Computed values

Calculations on the reaction Hf(NMe2)4 → HfC8H24N4(H)* (in which the surface's O-H bond parts, with what it took from the surface in brackets; Hf(NMe2)4 = tetrakis(dimethylamido)hafnium) at a full inhibitor layer of butanoic acid (bound by nPrCOOH + OH* → C4H7O2* + H2O; 5.0 per nm²), less one molecule per cell, on OH-terminated amorphous HfO2 (6.7 OH nm⁻²) (1.19 nm² cell) with HSE06-D3(BJ)//r²SCAN+rVV10 (remark: not checked against measurements; a product has no bond to the surface, and might desorb; one patch of a glass that a learned potential made) yield a ΔE, separated reactants → adsorbed products of 0.06 eV.